{"formula": "AgAl₂CuTe₄", "sg": "#82", "case": "vacancy on the Cu sublattice (V_{Cu})", "xc": "DD-RSH-CAM", "(0/-) charge transition level above the VBM [eV]": 0.08, "(0/-) charge transition level below the CBM [eV]": 2.47}
{"formula": "C15 HfNi2", "sg": "Fd-3m", "case": "(110) surface, ending in half a plane of Ni over HfNi", "xc": "r2SCAN meta-GGA", "displacement of surface nickel atoms away from the middle of the slab [Å]": -0.24}
{"formula": "γ-dicalcium silicate", "case": "Li-on-Ca substitution (Li_{Ca}), site 4a at 0 0 0", "xc": "HSE06 hybrid DFT", "remark": "further charges may be stable", "emission linewidth at 300 K for electron capture by the 0 charge state [eV]": 0.79}
{"formula": "(013) Ag₂O₂Pd surface", "sg": "#71", "case": "O termination above Ag", "xc": "r2SCAN meta-GGA", "displacement of surface oxygen atoms away from the middle of the slab [Å]": -0.33}
{"formula": "Ag₂CdSe₂SiTe₂", "sg": "#5", "case": "N-on-Se substitution (N_{Se}), in the growth that favours it most", "xc": "r2SCAN+rVV10 with HSE06 band edges", "formation energy with the Fermi level at midgap [eV]": 2.96}
{"formula": "c-silicon", "case": "B–In complex (B_{Si}–In_{Si})", "xc": "r2SCAN meta-GGA", "lowest energy found at a separation of 3.85 Å relative to the nearest-neighbor pair (charge state -2) [eV]": 0.04, "lowest energy found at a separation of 4.52 Å relative to the nearest-neighbor pair (charge state -2) [eV]": 0.07, "lowest energy found at a separation of 5.45 Å relative to the nearest-neighbor pair (charge state -2) [eV]": 0.01}
{"formula": "yttrium oxyorthogermanate", "sg": "#15", "experimental value": "Y2GeO5 (phase not stated): density = 4.83 g/cm³", "xc": "r2SCAN meta-GGA", "E_above_hull [meV per atom]": 0.0, "cohesive energy per atom [eV/atom]": 6.47, "crystal density [g/cm³]": 4.86}
{"formula": "(103) BiS₃Sb surface", "sg": "#62", "case": "S termination above S, S, BiSb (out of BiSbS) and BiSbS, from the bulk band edges", "xc": "r2SCAN+rVV10", "EA [eV]": 4.11}